Calculated properties

Q: What does DFT-HSE06 give for monoclinic TiSnO4 (titanium tin oxide) (space group Pc)?
A: The theoretical energy gap is 3.74 eV.

Task: estimate the DFT-r2SCAN result for trigonal Ni2BeGe2 (nickel beryllium germanide) (space group P-3m1).
Answer: theoretical energy gap 0.00 eV